Calculated properties

intermediate formed when Co(CH2CHCH2)(CO)3 undergoes gas-phase ligand exchange with TiCl4 to yield CoCl(CO)3 and Ti(CH2CHCH2)Cl3, singlet spin state, old bonds retained alongside the new by PW6B95-D3(BJ)//ωB97X-D3(BJ) (ωB97X-V for some structures) (remark: not checked against measurements) -> enthalpy relative to the separated reactants at 298 K 25.7 kJ/mol
AlN (P63mc), Ge on Al's site at the threading screw (c-type) dislocation, Burgers vector [0001], line along [0001], lowest core structure found, one defect per 10.0 Å of line by HSE06 on r2SCAN geometries (remark: the same calculation in r2SCAN missed its lab check in Si) -> defect–dislocation binding energy at E_F = E_V + 1.8 eV, positive for attraction 0.38 eV, defect–dislocation binding energy at E_F = E_V + 3.94 eV, positive for attraction 2.50 eV
gallium zinc oxide (amorphous, 1 Ga per 5 Zn), O atom (of a hydroxyl; neighbours Zn at 2.04 Å (which has 4 O), Zn at 2.12 Å (5 O), Zn at 2.34 Å (4 O); H at 0.995 Å; 1.0 Å from the defect) at interstitial H (charge -1; as a hydroxyl; nearest metals Zn at 2.3 Å, Zn at 2.4 Å, Zn at 2.5 Å, Ga at 2.5 Å and Zn at 2.7 Å) by HSE06 ΔSCF on r2SCAN geometries (remark: a learned potential made the glass; metals trap two of the electrons, and in HSE06 such forms are almost never as stable as charge +1; includes a lasting rearrangement of the glass; without the cell's charged background, about 0.2 eV higher per unit of positive charge) -> O 1s chemical shift in binding energy, referenced to the average of all O sites in the defect-free film 0.55 eV
Ge(111) with a monolayer of H (one on each outermost Ge atom), etch step (*Ge)GeCl3 + Cl2(g) → *GeCl + GeCl4(g) (Cl2 breaking the last Ge-Ge back bond; once the site has reacted with 2 HCl), supercell cross-section 1.25 nm² by HSE06-D3(BJ)//r2SCAN+rVV10 (remark: not checked against measurements; may include the relief of strain in an etched pit) -> E(separated products) − E(separated reactants) -2.20 eV
AlSc (Pm-3m), diffusion of interstitial Ar by RPBE + harmonic transition-state theory on rescaled r2SCAN geometries and vibrations (remark: not checked against measurements; the whole cell distorts at a saddle, so it may depend much on the cell's size; most of the impurity would be trapped at vacancies, so a measured diffusivity would be lower) -> base-10 logarithm of the diffusivity D (m²/s) at 100 °C -12.8, base-10 logarithm of the diffusivity D (m²/s) at 400 °C -9.8, base-10 logarithm of the diffusivity D (m²/s) at 800 °C -8.4, activation energy for diffusion from the Arrhenius slope at 400 °C 0.50 eV, log10 of the diffusion pre-exponential factor D_0 (m²/s) at 400 °C -6.0
alpha-quartz germanium dioxide (P3_121), Hf-on-Ge substitution (Hf_{Ge}), charge +1, spin 1/2, about C1 symmetry, nucleus: Ge with 4 O at 1.71 to 1.85 Å, 1.85 Å from the atom with the most spin by DD-PBE0 on HSE06 geometries (remark: the isotropic part lacks core polarization) -> ⁷³Ge Fermi contact hyperfine interaction 11.4 MHz, uniaxial part (A∥ − A_iso)/2 of the Ge-73 hyperfine tensor 0.41 MHz
zirconium silicate (I4_1/amd), diffusion of interstitial Cu, path: the lowest for long-range travel along one line, charge +2 by r2SCAN (remark: the supercell may bias an open shell's anisotropy; not checked against measurements) -> dE_m/dε for in-plane biaxial strain, (001) plane (ε > 0 in tension) -25 meV/%, change in migration barrier per unit tensile strain, uniaxial stress along [100] -12 meV/%
ordered GeSe0.25S0.75 (P-1), F-on-Se substitution (F_{Se}), ordered alloy by DD-RSH-CAM (remark: this method missed its lab check) -> (1+/1-) defect level above the top of the valence band 1.02 eV, (1+/1-) defect level below the bottom of the conduction band 0.56 eV